First-principles data

At the r²SCAN+rVV10 level, the band of the skeletal bend at C bonded to Mo and O (mixed with the skeletal bend at Mo bonded to five C and O; antisymmetric Mo-C stretch of C bonded to Mo and O; the 4th highest in wavenumber of 4 such; 5 modes per cell) at the reacting site after the step Mo(CO)6 → Mo(CO)5* + CO on α-cristobalite SiO2(101) with 4.9 single silanols per nm² (1.6 nm² cell) (remark: not checked against measurements; the product may have lower forms; less sure, as it couples to atoms that were held) shows an IR band intensity per simulation cell (electric field along the surface normal) of 4.5 km/mol.

At the r²SCAN+rVV10 level, the band of the bend of SiH bonded to three Si (2 modes per cell) at the reacting site after the step Si2H6(g) → Si2H5* + H* (at two bonded surface atoms (bare Si and bare Si)) on otherwise hydrogen-terminated Si(110) surface (cell covering 1.3 square nanometres) (remark: not checked against measurements; this method's intensities are noisy on Si and Ge, and weak ones by twofold or more; the product may have lower forms) shows an IR band intensity per simulation cell (electric field along the surface normal) of 2.0 km/mol.

At the r²SCAN+rVV10 level, the band of the N-H stretch of hydrogen-bonded NH bonded to two Si (one mode per cell) on amorphous Si3N4 with 4.3 F and 4.3 NH per nm² (1.2 nm² cell) (remark: not checked against measurements; one small patch, and a learned potential made the glass) shows an IR band intensity per simulation cell (electric field along the surface normal) of 11 km/mol.

According to PBEsol, the band of the C-H stretch of CH3 bonded to N (the higher in wavenumber of 2 such; 2 modes per cell) at the reacting site after the step Ge-H* + SiMe3(NMe2) → Ge-NMe2* + SiHMe3 on Ge(100)-(2×1):H with one H bonded to each Ge of every dimer (cell covering 1.3 square nanometres) (remark: not checked against measurements; the product may have lower forms) has an IR band intensity per simulation cell (electric field along the surface normal) of 25 km/mol.